Simulation summary

When Ti3Ir2CoInGaAl in #6 is calculated with LDA (remark: doubtful: it includes the strain energy of another functional's geometry), the enthalpy of mixing ΔH_mix from the Amm2 end members Ti3Ir2CoGa2Al and Ti3Ir2CoIn2Al is -0.337 meV/atom.